{"compound": "AlZr2NbO8", "space_group": "I-4", "system": "-3% uniaxial strain along [001], other dimensions held", "method": "CHGNet 0.3.0 (machine-learned potential)", "elastic strain energy [meV atom⁻¹]": 9.253, "longitudinal stress in uniaxial tension (+) or compression (−) [GPa]": -9.010}